Simulation summary

Within r²SCAN+rVV10, tetragonal SrTiO<sub>3</sub>(001) (SrO termination), clean at the outset, after O→Br exchange of 2.5 O per nm² with 2 Br per O removed (lateral cell area of 1.21 nm²) (remark: a rebuilt layer, which a real surface needn't reach; from a provisional projection) is found to have a mean ICOHP of the intact Sr–O back bonds before modification, for surface Sr bonded to 2 Br of the added atoms of -0.61 eV and a mean ICOHP of the intact Sr–O back bonds after modification, for surface Sr bonded to 2 added Br of -0.62 eV.